DFT results

GaAl2As3 (No. 31) by r2SCAN meta-GGA (remark: doubtful) → mean electron mass 0.33 electron masses
NaLi2BrI2 (No. 139) by r2SCAN+D3(BJ) (remark: doubtful: it includes the strain energy of another functional's geometry) → energy of mixing from Na3BrI2 and Li3BrI2 in the I4/mmm structure 3.118 meV/atom
cubic perovskite BaNbO3 (No. 221), at p = 5 GPa by rMS-RPBEl → density of states within about 0.2 eV of the Fermi level 0.242 states/eV per atom
K2HgSiSe4 (I-42m), +2.4% uniaxial strain along [001], other dimensions held by DFT (PBEsol) (remark: without LO-TO splitting) → top optical phonon 388 cm⁻¹
TiW2Pt2Al3 (No. 99) by HISS+SOC → calculated band gap 0.00 eV
SrLaCu (No. 63) by r2SCAN meta-GGA → calculated band gap 0.00 eV
LiBiS2 (No. 166), (0001)-plane biaxial strain: +1.5%, cell clamped out of plane by r2SCAN+D4 → energy relative to the unstrained cell 3.728 meV/atom, mean in-plane stress, positive in tension 1.898 GPa
CsSnCl2Br (No. 8) by SOGGA (remark: doubtful) → static permittivity 34.2
Ga3AlN2P2 (No. 156), +0.75% strain applied along the [11-20] axis by PET-OMat-S (machine-learned potential) → energy relative to the unstrained cell 0.353 meV/atom, uniaxial stress, positive in tension 1.008 GPa
BaCoCu2O4 (No. 123), in the unit cell of SrCoCu2O4 by DFT (PBEsol) (remark: without LO-TO splitting) → top optical phonon 629 cm⁻¹
manganese(II) hexafluorotitanate (No. 225) by PET-OMat-S (machine-learned potential) → volume 16.2 Å³ per atom
ZnRh2 (No. 227) by r2SCAN meta-GGA → density of states within about 0.2 eV of the Fermi level 0.996 states/eV per atom
Zr2CuAl2 (No. 127) by HSE06 hybrid DFT → density of states within about 0.2 eV of the Fermi level 0.371 states/eV per atom
Cd3SnSe2Te2 (No. 42) by r2SCAN meta-GGA (remark: without LO-TO splitting) → top optical phonon 141 cm⁻¹
BaLa2O2 (No. 139) by DFT (PBEsol) → elastic constant C33 31.78 GPa, elastic constant C44 4.26 GPa, Poisson's ratio (Hill average) 0.289
Pb3Si2 (No. 166), in the unit cell of Sn3Si2 by r2SCAN meta-GGA → mean distance to the nearest neighbour 2.533 Å, mean distance from the Pb site to its 4 nearest neighbours 2.714 Å